Calculated properties

Calculations on a hydrogen interstitial in D03 Ta3W [Fm-3m] with DFT-r2SCAN yield a H–host binding energy for a single guest atom of 0.28 eV, a relaxation volume of one H interstitial of 2.6 Å³ and a Δμ_tot of the cell upon incorporation of a single H atom of 0.00 μB.

Calculations on a hydrogen interstitial in tetragonal Ca2MgPd13Si2 [P4mm] with DFT-r2SCAN yield a H–host binding energy for a single guest atom of 0.63 eV, a relaxation volume of one H interstitial of 1.9 Å³ and a Δμ_tot of the cell upon incorporation of a single H atom of 0.00 μB.

Calculations on a hydrogen interstitial in rhombohedral Lu3Au3Sb4 [R3m] with DFT-r2SCAN yield a H–host binding energy for a single guest atom of -0.54 eV, a relaxation volume of one H interstitial of -6.8 Å³ and a Δμ_tot of the cell upon incorporation of a single H atom of 0.00 μB.

Calculations on a hydrogen interstitial in rhombohedral Mn6Co13 [R-3] with DFT-r2SCAN yield a H–host binding energy for a single guest atom of -0.32 eV and a relaxation volume of one H interstitial of 3.4 Å³.